Computed values

According to PET-OMat-S (machine-learned potential), Cd2HgZnS4 (Cm) (remark: without LO-TO splitting) has a top zone-centre optical mode of 309 cm^-1.
According to RPBE, TiTe2 (R3m) has an average v_F of 2.540 10⁵ m/s.